Simulation summary

At the HSE06 (relaxed in HSE06) level, N on O's site in amorphous InGaZnO4 of low density (5.24 g/cm³) (at an O site originally bonded to Ga at 1.82 Å, Zn at 1.90 Å, In at 2.11 Å) (remark: a learned potential made the glass; not checked against measurements, and a related check on crystals missed; one site in one model; includes a lasting rearrangement of the glass) shows an effective electron correlation energy (U) of 0.68 eV.